Simulation summary

TASK predicts that C₂BiO₃ in C2/m ((100) biaxial strain, ε = -1.6%) has a calculated smallest direct gap of 3.203 eV.

DFT-PBEsol gives Ti₂FeH₂ in I4/mmm a bulk modulus of 181 GPa.

CAM-B3LYP predicts that RbAuF₆ in R-3m has a calculated band gap of 8.0 eV.

DFT-PBEsol predicts that Hf₅InPt₄ in C2/m has a density of states within about 0.4 eV of the Fermi level of 0.760 states/eV per atom, a shear modulus (Hill average) of 35.62 GPa, a Young's modulus (Hill average) of 98.55 GPa, a highest zone-centre vibration of the computed cell of 170.3 cm⁻¹, an energy of mixing from Hf3Pt2 and In3Pt2 in the P-3m1 structure of -66.10 meV/atom and a Poisson's ratio (Hill average) of 0.383.